Ia-3 In2O3 containing 1.9×10²¹ Zr atoms/cm³ in place of 6.25% of the In atoms, neutral impurity under periodic boundary conditions, site surrounded by 6 O, site-symmetry group 2, cell held at the undoped r2SCAN lattice, without spin-orbit coupling / HSE06 on r²SCAN geometries (remark: not checked against measurements; another form is close in energy, and other methods may prefer it) / number of delocalised electrons contributed per dopant 1
GaN (P63mc) with Te on 1.39% of the N sites (6.1×10²⁰ cm⁻³), periodic array of neutral dopants, at the undoped r2SCAN lattice, no spin-orbit coupling / r²SCAN (remark: not checked against measurements) / number of delocalised electrons contributed per dopant 1
Ia-3 In2O3 containing 1.9×10²¹ Si atoms/cm³ in place of 6.25% of the In atoms, neutral impurity under periodic boundary conditions, site surrounded by 6 O, site-symmetry group -3, cell held at the undoped r2SCAN lattice, without spin-orbit coupling / TASK on r²SCAN geometries (remark: not checked against measurements; another form is close in energy, and other methods may prefer it) / number of delocalised electrons contributed per dopant 1
bulk InP (F-43m) in which 1.56% of the phosphorus sites are occupied by tellurium (impurity density 3.1×10²⁰ cm⁻³), neutral dopants in a periodic supercell, lattice constants fixed at the undoped r2SCAN+rVV10 values, without SOC / r²SCAN (remark: not checked against measurements) / number of delocalised electrons contributed per dopant 1